Computed values

Calculations on ordered AlAs$_{0.4}$Sb$_{0.6}$ (R3m) with DFT-HSE06 yield a formation energy from the elements of -0.4 eV/atom.

Calculations on intermetallic V$_3$TaRu$_2$ (P4/mmm) with DFT-PBEsol yield a lowest q = 0 optical phonon frequency ν$_{opt}$ (minus sign if imaginary) of 76.30 cm⁻¹, a phonon-limited in-plane resistivity ρ$_{ab}$ at 300 K of 52.45 μΩ-cm, a phonon-induced electrical resistivity in the c direction at 300 K of 65.81 μΩ-cm, a λ$_e$-ph of 1.218 and an electronic mean free path at T = 300 K of 2.619 nm.

Calculations on TaNbWSi$_6$ (tantalum niobium tungsten silicide) (P2) with r²SCAN+SOC yield a volume per atom of 14 A^3/atom.

With DFT-r2SCAN, we obtain for InGa5Bi6 (P3m1) a lowest q = 0 optical phonon frequency ν$_{opt}$ (minus sign if imaginary) of 20.14 cm⁻¹.

With BEEF-vdW, we obtain for NbTl$_2$IO$_6$ (R3m) an ω$_{max}$(Γ) of the simulation cell of 835.3 cm⁻¹.

With TM, we obtain for β-tellurium trioxide (under biaxial strain of -3% in the (0001) plane, other dimensions fixed) an energy difference ΔE with respect to the unstrained lattice of 16.61 meV per atom and an avg. in-plane stress (+ = tension) of -7.851 GPa.

Calculations on AuSb (gold antimonide) (I4/mmm) with DFT-PBEsol yield a bulk resistivity at room temperature of 11 μΩ-cm.

Calculations on Ba$_2$CuAgGe$_6$ (barium copper silver germanide) (Amm2) with rev-vdW-DF2 yield a volume per atom of 23 A^3/atom.

With AM05, we obtain for NiCuAg3 (Cm) (at 4 GPa) an average DOS within approximately ±0.2 eV of the Fermi level of 0.433 states/eV per atom.

With r²SCAN+D3(BJ), we obtain for TiTe$_2$Se (P2$_1$/m) a formation energy from the elements of -0.7 eV/atom.

Calculations on intermetallic La$_2$PtZn (Amm2) with DFT (LDA) yield a formation energy from the elements of -0.7 eV/atom.

With PET-OMat-S (machine-learned potential), we obtain for intermetallic NbPt$_2$Cu (Pmmm) (using the WPt$_2$Cu cell parameters) a lowest q = 0 optical phonon frequency ν$_{opt}$ (minus sign if imaginary) of 96.96 cm⁻¹.

Calculations on intermetallic Pt$_2$Au (I4/mmm) with DFT-PBEsol yield a volume per atom of 16 A^3/atom.

Calculations on intermetallic RhPtNiAl$_3$ (P4mm) with DFT-PBEsol yield an a-axis lattice constant of 2.931 Å, a lattice parameter c of 9.136 Å, a density ρ of 9.262 g/cm³ and a mean nearest-neighbour distance of 2.541 Å.

With HISS, we obtain for In$_2$SbN (P$\bar{4}$m2) an average DOS within approximately ±0.4 eV of the Fermi level of 0.393 states/eV per atom.

Calculations on Na$_2$LiRhCl$_6$ (sodium lithium rhodium chloride) (R3) (+0.8% [0001] uniaxial strain) with DFT-HSE06 yield a computed minimum vertical band gap of 3.733 eV.